V-Al compound VAl12 (Im-3, #204) by AM05 => average DOS within approximately ±0.4 eV of the Fermi level 0.526 states/eV per atom
BaSrPdAg (C2) by r²SCAN+D3(BJ) => computed band gap E_g 0.00 eV